Simulation summary

We ran mBJ on Pb2AlNbO6 (Pmm2) and found that its calculated electronic band gap is 2.14 eV. When MgPdZn (Amm2) is calculated with HSE06, the calculated electronic band gap is 0.00 eV.